Q: What does r²SCAN give for ScCoBi (space group F-43m)?
A: The N(EF) is 0.86 per eV per atom.